DFT results

1. B2 NiGa [Pm-3m], (110) surface, no spin: r²SCAN WF 4.83 eV